Computed values

HSE06 hybrid DFT run on Zn substitutional at the Ga site of freestanding single-layer GaTe (remark: such sites, shapes and spins missed their lab check) finished: net spin magnetic moment (q = -1) = 0.0 μB, d(Zn–Ga) to the nearest neighbour at q = -1 = 2.43 Å, Zn Bader charge, charge state -1 = 0.47 e
transition-state theory with Eckart tunneling on PBE0-D3(BJ)//ωB97X-D3(BJ) run on gas-phase reaction Ru(EtCp)(dmpd) + Si(OH)(NH2)3 → Ru(OSi(NH2)3)(EtCp) + Hdmpd, second reactant: a molecular model of a silanol on nitride; surface modeled: silicon nitride; Hdmpd: 2,4-dimethyl-1,3-pentadiene, dmpd: 2,4-dimethylpentadienyl (remark: not checked against measurements; part of the path wasn't followed, so the barrier may be higher) finished: decadic logarithm of the reaction rate constant in cm³ per molecule per second at 100 °C in the high-pressure limit = -26.6, decadic logarithm of the reaction rate constant in cm³ per molecule per second at 200 °C in the high-pressure limit = -24.5, decadic logarithm of the reaction rate constant in cm³ per molecule per second at 300 °C in the high-pressure limit = -23.1, decadic logarithm of the reaction rate constant in cm³ per molecule per second at 400 °C in the high-pressure limit = -22.1
PBE0-D3(BJ)//ωB97X-D3(BJ) run on gas-phase reaction e + AlOBr → AlO + Br⁺ + 2e (remark: not checked against measurements) finished: minimum energy thermochemically required for the reaction at 0 K = 15.39 eV
r2SCAN meta-GGA run on N dopant at the O site of amorphous In-Zn-O with cation ratio In:Zn = 1:3, charge -1, as a nitride ion, with N bonded to Zn at 1.94 Å, Zn at 1.99 Å, In at 2.19 Å, Zn at 2.21 Å, In at 2.37 Å (remark: a learned potential made the glass) finished: harmonic wavenumber of the highest localised defect vibration (host immobilised) = 589 cm⁻¹, Bader charge of that N = -1.52 e
optB88-vdW//r²SCAN+rVV10 run on amorphous SiO2 with 4.1 OH/nm², H2O adsorbed on a full inhibitor layer of (dimethylamino)trimethylsilane (bound by SiMe3(NMe2) + H* → SiC3H9* + C2H7N; 2.8 per nm²), 1.45 nm² supercell (remark: r2SCAN+rVV10 missed its lab check on layers' densities and losses; one patch of a glass that a learned potential made; the slab has a lower form) finished: adsorption energy of the intact molecule, negative when bound = -0.57 eV
harmonic transition-state theory on rev-vdW-DF2 run on the reaction SiH4* + Cl* → SiH3* + HCl* on Mo(110) precovered with 8.9 Cl per nm², 1.12 nm² cell (remark: this method missed its lab check on clean surfaces' barriers; an adsorbed state may be short-lived; it may split as it lands; a lower path, on which other bonds change too, may exist; only an estimate, as no saddle converged) finished: log10 of the forward reaction rate per site in s⁻¹ at unit coverages and 200 °C = -8.9, log10 of the forward reaction rate per site in s⁻¹ at unit coverages and 300 °C = -5.5, log10 of the forward reaction rate per site in s⁻¹ at unit coverages and 400 °C = -3.2
LAK on r²SCAN geometries run on amorphous indium gallium zinc oxide with an atomic ratio of In:Ga:Zn = 2:2:1, Zn atom (bonded to 4 O; 2.50 Å from the defect) at interstitial H (charge +1; as a hydroxyl; nearest metals Ga at 2.3 Å, Zn at 2.5 Å, Zn at 2.9 Å, In at 3.0 Å and In at 3.1 Å) (remark: such values missed their lab check; a learned potential made the glass; the sign means little, as η is near 1) finished: ⁶⁷Zn quadrupole coupling constant (C_Q) = 12.8 MHz
r2SCAN meta-GGA run on amorphous ternary oxide containing indium and gallium in a mole ratio of 1 to 1, O atom (bonded to 1 In and 2 Ga; 3.98 Å from the defect) at an O vacancy holding one H (charge +1; as H on metal; the missing O was bonded to 3 In; nearest metals In at 2.0 Å, In at 2.1 Å, In at 2.5 Å, Ga at 3.2 Å and In at 3.5 Å) (remark: such values missed their lab check; a learned potential made the glass) finished: ¹⁷O quadrupolar coupling constant C_Q = 6.23 MHz, EFG asymmetry parameter η = 0.34